Sr3AcFe2O8 (Amm2, no. 38) / r2SCAN+U / energy separation to the next valence band of the same spin 0.00 eV
BaSbO(BO3) (Pnma, no. 62) / r2SCAN / per-atom electron population of the occupied B(2p) states 1.0 / mean energy of the filled boron 2p states measured from the valence band edge -4.74 eV / per-atom electron population of the occupied O(2p) states 5.0 / mean energy of the filled oxygen 2p states measured from the valence band edge -2.78 eV
AgNpCl6 (R-3, no. 148) / r2SCAN+rVV10 / theoretical band gap 0.56 eV
VCoRuAl (F-43m) / r2SCAN / partial DOS of V 3d states at EF per eV and V atom 0.94 / partial DOS of Co 3d states at EF per eV and Co atom 0.47 / partial DOS of Ru 4d states at EF per eV and Ru atom 0.33 / partial DOS of Al 3p states at EF per eV and Al atom 0.17
BaPdAs (P2_13, no. 198) / r2SCAN+rVV10 / heat of formation -1.07 eV/atom
La3Cu4Ga2 (C2/m, no. 12) / r2SCAN / interband ε2 at 3 eV 9.8 / interband ε2 at 5 eV 7.2
Ta12MoO33 (C2, no. 5) / r2SCAN / average volume of tantalum atoms by Bader partitioning 9.4 Å^3 / average volume of molybdenum atoms by Bader partitioning 10.3 Å^3 / average volume of oxygen atoms by Bader partitioning 15.1 Å^3
SrCoGe2 (R-3m, no. 166) / r2SCAN / net magnetic moment μ 0.23 μB per atom
Li4NpO5 (I4/m) / r2SCAN+U / V/N 9.8 Å³ per atom
MgFeGaO4 (Imma) / r2SCAN+U / EFG Vzz (Ga) -1.55 ×10²¹ V/m² / asymmetry parameter of the electric field gradient at Ga 0.50 / Ga quadrupolar coupling constant CQ (absolute value) 6.42 MHz / highest pure quadrupole resonance frequency of gallium 3.34 MHz
CaGa (Cmcm, no. 63) / r2SCAN / energy width ΔE of the hyperbolic window 0.70 eV / mean imaginary part of the interband dielectric function from 800 to 2500 nm 16
KZnBi (P6_3/mmc, no. 194) / r2SCAN+rVV10 / V/N 32.6 Å³ per atom